DFT results

Compound  Space group  System  Functional  Remark  Result
K2NiF4-type Ca2SiO4  I4/mmm  self-trapped electron  r2SCAN  no self-trapped carrier was found  EST 0.00 eV
tungstenite (tungsten disulfide)  P6_3/mmc, No. 194  selenium at the sulfur position (Se_S)  HSE06  -  spin magnetic moment in the 0 charge state 0 μB
NiAs2O6 (10-12)  P-31m, No. 162  O termination above As  r²SCAN+U  -  surface energy 0.92 J/m^2
Ti2CrO5  P-1, No. 2  -  r²SCAN+U  -  ΔEf -2.97 eV per atom